{"compound": "CoFe (equiatomic iron-cobalt)", "space_group": "Pm-3m", "system": "in tension along [110], other stresses relaxed", "method": "DFT-PBEsol", "d(Co–Fe) of the most stretched bond at tensile strain ε = 12.5% [Å]": 2.593}